{"compound": "reaction of SiH3N(CH3)2 with HCOOH to form SiH3OCHO and HN(CH3)2 in the gas phase", "method": "CCSD(T)//ωB97X-D3(BJ)", "enthalpy of reaction at 298 K [kJ mol⁻¹]": -34.0}
{"compound": "vapor-phase conversion of ScBr3 and Al(CH3)2Cl into ScBr2Cl and Al(CH3)2Br by exchange of ligands", "method": "PBE0-D3(BJ)//ωB97X-D3(BJ)", "remark": "not checked against measurements", "enthalpy of reaction at 298 K [kJ mol⁻¹]": 1.2}
{"compound": "gas-phase reaction WOCl2 → WOCl + Cl", "method": "rev-vdW-DF2//PBE0-D3(BJ)", "remark": "a ground state's spin is unsure", "reaction enthalpy at 298 K [kJ mol⁻¹]": 459.6}
{"compound": "gas-phase reaction TaH(OEt)4 → Ta(OEt)3 + EtOH", "method": "PBE0-D3(BJ)", "remark": "not checked against measurements", "reaction enthalpy at 298 K [kJ mol⁻¹]": 252.3, "ΔrS(298 K, 1 bar) [J/(mol K)]": 205}
{"compound": "the gas-phase abstraction Ni(EtCp)2 + H → Ni(cyclo[C(CHCH3)CHCHCHCH])(EtCp) + H2", "method": "ωB97M-V//ωB97X-D3(BJ)", "remark": "this method missed its lab check on transition metals' reaction enthalpies", "enthalpy of reaction at 298 K [kJ mol⁻¹]": -83.1, "molar Gibbs energy change on reaction at 100 °C and a pressure of 1 bar [kJ mol⁻¹]": -86.3, "molar Gibbs energy change on reaction at 200 °C and a pressure of 1 bar [kJ mol⁻¹]": -87.5, "molar Gibbs energy change on reaction at 300 °C and a pressure of 1 bar [kJ mol⁻¹]": -88.7, "molar Gibbs energy change on reaction at 400 °C and a pressure of 1 bar [kJ mol⁻¹]": -90.0}
{"compound": "the gas-phase reaction NbCl5 → NbCl4 + Cl", "method": "ωB97M(2)//PBE0-D3(BJ)", "remark": "not checked against measurements", "reaction enthalpy at 298 K [kJ mol⁻¹]": 281.7}
{"compound": "the gas-phase reaction Al(CH3)Cl2 → AlCl + CH3Cl", "method": "CCSD(T)//PBE0-D3(BJ)", "remark": "not checked against measurements", "reaction enthalpy at 298 K [kJ mol⁻¹]": 291.3}
{"compound": "gas-phase reaction CH3N(CH3)CHCHN(CH3)CH3 → CH3N(CH3)CCH + HN(CH3)2", "method": "r2SCAN-D4//PBE0-D3(BJ)", "remark": "not checked against measurements", "reaction enthalpy at 298 K [kJ mol⁻¹]": 169.9}
{"compound": "gas-phase reaction Al(N(CH3)2)2(Me-amd) → Al(CH3NCH2)(N(CH3)2)(Me-amd) + H", "system": "Me-amd: N,N'-dimethylacetamidinate", "method": "r2SCAN+rVV10//PBE0-D3(BJ)", "remark": "not checked against measurements", "reaction enthalpy at 298 K [kJ mol⁻¹]": 351.4}
{"compound": "gas-phase oxidative addition of SiH2Cl2 to CuI to form CuH(SiHCl2)I", "method": "PW6B95-D3(BJ)//ωB97X-D3(BJ)", "remark": "the same calculation in ωB97M-V missed its lab check on transition metals' reaction enthalpies; a species has a lower, rearranged form; a species is a high-lying triplet, not what would really form", "enthalpy of reaction at 298 K [kJ mol⁻¹]": 183.9}
{"compound": "gas-phase reaction Rh(acac) + Si2H6 → Rh(SiH3)2(acac)", "system": "acac: acetylacetonate", "method": "ωB97M-V//ωB97X-D3(BJ)", "remark": "this method missed its lab check on transition metals' reaction enthalpies; a ground state's spin is unsure; a species has a lower, rearranged form; the bond is only partly broken in the product", "enthalpy of reaction at 298 K [kJ mol⁻¹]": -218.7, "molar Gibbs energy change on reaction at 100 °C and a pressure of 1 bar [kJ mol⁻¹]": -151.2, "molar Gibbs energy change on reaction at 200 °C and a pressure of 1 bar [kJ mol⁻¹]": -132.6, "molar Gibbs energy change on reaction at 300 °C and a pressure of 1 bar [kJ mol⁻¹]": -114.0, "molar Gibbs energy change on reaction at 400 °C and a pressure of 1 bar [kJ mol⁻¹]": -95.6}
{"compound": "the gas-phase reaction CoCp(CO) + Si(NH2)4 → CoH(NHSi(NH2)3)Cp(CO)", "system": "second reactant: a molecular model of an amino group; surface modeled: silicon nitride", "method": "PBE0-D3(BJ)//ωB97X-D3(BJ)", "remark": "not checked against measurements", "enthalpy of reaction at 298 K [kJ mol⁻¹]": 66.8}